Si (silicon), substitutional Au dopant neighboring an interstitial vanadium atom, charge 0, spin 1, about C3v symmetry, nucleus: Si with 3 Si at 2.34 to 2.41 Å, 1 Au at 2.44 Å and 1 V at 2.74 Å, 2.74 Å from the atom with the most spin, mean of 3 alike; PBEsol on HSE06 geometries (remark: the isotropic part lacks core polarization); isotropic ²⁹Si hyperfine coupling a: 11.5 MHz; axial ²⁹Si hyperfine coupling b (A∥ = a + 2b): 2.11 MHz
4H-silicon carbide (P6_3mc), Ag_Si center, 4H polytype, charge -2, spin 1/2, on the hexagonal site of Si, about C1 symmetry, nucleus: Si with 4 C at 1.83 to 1.90 Å, 4.94 Å from the atom with the most spin; PBEsol on HSE06 geometries (remark: rough, as it's sensitive to the k-mesh; the isotropic part lacks core polarization); isotropic ²⁹Si hyperfine coupling a: 10.9 MHz; axial ²⁹Si hyperfine coupling b (A∥ = a + 2b): -0.85 MHz
zincblende Si0.5Ge0.5 (F-43m), Cd_Si center, an ordered alloy, charge -1, spin 1/2, about Cs symmetry, nucleus: Si with 4 Ge at 2.38 to 2.41 Å, 6.24 Å from the atom with the most spin; r²SCAN on HSE06 geometries (remark: sensitive to the k-mesh; the isotropic part lacks core polarization); isotropic ²⁹Si hyperfine coupling a: -9.92 MHz; axial ²⁹Si hyperfine coupling b (A∥ = a + 2b): -3.05 MHz
beta-silicon nitride, Rh_i center, charge -2, spin 1/2, about C3h symmetry, nucleus: Si with 4 N at 1.77 to 1.85 Å and 1 Rh at 2.47 Å, 2.47 Å from the atom with the most spin, mean of 3 alike; HSE06 (remark: this charge is never the stable one; the isotropic part lacks core polarization); isotropic ²⁹Si hyperfine coupling a: -36.2 MHz; axial ²⁹Si hyperfine coupling b (A∥ = a + 2b): -7.02 MHz